First-principles data

ordered YAgTe1.5S0.5 in Cm by r²SCAN+rVV10 and r²SCAN -> mean energy of the longitudinal polar phonons 23 meV
ordered Mg0.5Cd0.5Te in Pm by r²SCAN+rVV10 and r²SCAN -> largest longitudinal piezoelectric stress constant 0.05 C/m², maximum longitudinal piezoelectric strain constant 2.0 pC/N, maximum shear piezoelectric coefficient d 4.5 pC/N, magnitude of dh 0.9 pC/N, highest longitudinal piezoelectric coefficient g 30.0 mV m/N, max. thickness-mode k² 0.1 %